InOBr (Pmmn)
functional: evGW@r2SCAN
calculated band gap: 4.4 eV

WRu2Ni3Al4 (P4mm)
functional: HSE12
calculated band gap: 0.0 eV

InGa2Te3 (C2/m)
functional: r2SCAN+D3(BJ)
formation energy: -0.4 eV per atom

GdCuF6 (R-3m), same cell size and shape as LaCuF6
functional: DFT-r2SCAN
remark: doubtful
hole mass (harmonic mean over directions): 1.502 m_e